{"formula": "amorphous In-Zn oxide (In:Zn = 2:1)", "case": "In atom (bonded to 5 O at 2.02 to 2.22 Å), defect-free, quenched sample 4", "xc": "r²SCAN", "remark": "such values missed their lab check, which had only other elements; a learned potential made the glass", "¹¹⁵In quadrupole coupling C_Q (eQV_zz/h) [MHz]": -214, "EFG asymmetry parameter η": 0.72}
{"formula": "amorphous In-Ga-Zn-O (In:Ga:Zn = 10:1:1)", "case": "In atom (bonded to 6 O at 2.10 to 2.24 Å), defect-free, quenched sample 7", "xc": "HSE06 on r²SCAN geometries", "remark": "such values missed their lab check, which had only other elements; a learned potential made the glass", "¹¹⁵In quadrupole coupling C_Q (eQV_zz/h) [MHz]": 240}
{"formula": "amorphous oxide of In and Zn in the atomic ratio 5:1", "case": "In atom (bonded to 6 O at 2.13 to 2.30 Å), defect-free, quenched sample 5", "xc": "r²SCAN", "remark": "such values missed their lab check, which had only other elements; a learned potential made the glass", "¹¹⁵In quadrupole coupling C_Q (eQV_zz/h) [MHz]": 144, "EFG asymmetry parameter η": 0.33}
{"formula": "amorphous oxide of In and Ga in the atomic ratio 2:1", "case": "In atom (bonded to 6 O at 2.10 to 2.33 Å), defect-free, quenched sample 6", "xc": "r²SCAN", "remark": "such values missed their lab check, which had only other elements; a learned potential made the glass", "¹¹⁵In quadrupole coupling C_Q (eQV_zz/h) [MHz]": 143, "EFG asymmetry parameter η": 0.81}
{"formula": "amorphous oxide of In and Ga in the atomic ratio 3:1", "case": "In atom (bonded to 6 O at 2.08 to 2.60 Å), defect-free, quenched sample 5", "xc": "r²SCAN", "remark": "such values missed their lab check, which had only other elements; a learned potential made the glass", "¹¹⁵In quadrupole coupling C_Q (eQV_zz/h) [MHz]": -216, "EFG asymmetry parameter η": 0.28}
{"formula": "amorphous In-Ga-Zn-O (In:Ga:Zn = 3:1:1)", "case": "In atom (bonded to 5 O; 3.88 Å from the defect) at an O vacancy with one H 2.9 Å away (charge -1; as H on metal; the missing O was bonded to 2 In, 1 Ga and 1 Zn; the metals nearest to the vacant site are Ga at 1.4 Å, In at 2.0 Å, In at 2.2 Å, Zn at 2.4 Å and Ga at 3.2 Å)", "xc": "r²SCAN", "remark": "such values missed their lab check, which had only other elements; a learned potential made the glass; the structure isn't a minimum in HSE06; it may ionize in a larger cell; metals trap two of the electrons, and in HSE06 such forms are almost never as stable as charge +1", "¹¹⁵In quadrupole coupling C_Q (eQV_zz/h) [MHz]": 309, "EFG asymmetry parameter η": 0.30}
{"formula": "amorphous oxide of In and Ga in the atomic ratio 1:1", "case": "In atom (bonded to 4 O; to 5 O without the defect; 2.55 Å from the defect) at an O vacancy holding one H (charge +1; as H on metal; the missing O was bonded to 3 In and 1 Ga; nearest metals In at 2.0 Å, In at 2.1 Å, Ga at 2.4 Å, In at 2.6 Å and In at 3.8 Å)", "xc": "r²SCAN", "remark": "such values missed their lab check, which had only other elements; a learned potential made the glass", "¹¹⁵In quadrupole coupling C_Q (eQV_zz/h) [MHz]": 237, "EFG asymmetry parameter η": 0.38}
{"formula": "InGaZnO4 (amorphous)", "case": "In atom (bonded to 6 O; to 5 O without the defect; 2.79 Å from the defect) at an O vacancy holding two H (charge 0; as one H on metal and a hydroxyl; the missing O was bonded to 3 In; nearest metals In at 2.0 Å, In at 2.2 Å, In at 2.3 Å, Zn at 3.0 Å and In at 3.2 Å)", "xc": "LAK on r²SCAN geometries", "remark": "such values missed their lab check, which had only other elements; a learned potential made the glass; includes a lasting rearrangement of the glass; the sign means little, as η is near 1", "¹¹⁵In quadrupole coupling C_Q (eQV_zz/h) [MHz]": -189}